N3Nb4 [I4/mmm, #139], V_N–F complex, most stable of the nonequivalent N vacancy sites, F neighboring 6 Nb by DFT (r2SCAN) (remark: not checked against measurements; the lowest interstitial has a host atom off its site, which may take a high barrier to reach) -> interstitial F–vacancy binding energy without zero-point correction (positive = attractive) 0.96 eV, Eb of interstitial F to the vacancy (with ZPE, Eb > 0 for attraction) 0.95 eV